DFT results

## Ca3PBrCl2 (#123), ion: Ca, by: vacancy, directions: 3
PBEsol (on a learned potential's structures, which DFT didn't relax again where its forces were small, with any size correction from that potential's own relaxations) results
Em (Ca vacancy, 3D): 1.09 eV

## Ca2PBr (#141), ion: Ca, by: vacancy, directions: 3
r2SCAN (on a learned potential's structures, which DFT didn't relax again where its forces were small, with any size correction from that potential's own relaxations) results
Em (Ca vacancy, 3D): 1.67 eV